Simulation summary

According to r²SCAN+rVV10, clinocervantite (SbO2) has a density of 6.72 g/cm³, an energy above competing phases of -92 meV/atom and a cohesive energy of 4.40 eV/atom. In experiments on SbO2 (cervantite, Pna21), the density is 6.5 g/cm³. In experiments on SbO2 (phase not stated), the cohesive energy is 4.1853 eV per atom (0 K). According to r2SCAN, monoclinic Ni11IrTe8 (space group #6) (no spin) has a density of 8.77 g/cm³, a cohesive energy of 3.95 eV/atom and a states at Fermi level of 0.731 per eV per atom. According to r2SCAN, tetragonal Ti4Re3Pd (space group #123) has a density of 11.79 g/cm³, a cohesive energy of 6.22 eV/atom and a states at Fermi level of 0.576 per eV per atom. According to r2SCAN, monoclinic Nb35ReN18 (space group #8) has a density of 8.46 g/cm³, an energy above competing phases of 32 meV/atom, a cohesive energy of 6.92 eV/atom and a states at Fermi level of 0.39 per eV per atom.